First-principles data

At the PET-OMat-S (machine-learned potential) level, monoclinic Sc3Na2RbSe6 in Cm, #8 shows a lowest q = 0 optical phonon frequency ν_opt (minus sign if imaginary) of 75.16 cm^-1. At the r2SCAN meta-GGA level, TiY3N4 in Pm (remark: without LO-TO splitting) shows a top zone-centre optical mode of 571 cm^-1. According to GFN1-xTB (tight binding), monoclinic SnPb5Te6 in C2/m, #12 (+2.25% biaxial strain parallel to (100), zero out-of-plane strain) has a lowest q = 0 optical phonon frequency ν_opt (minus sign if imaginary) of -29.26 cm^-1. According to r2SCAN meta-GGA, IrB3 in P-6m2 has an electron-phonon resistivity at 300 K of 17 μΩ·cm.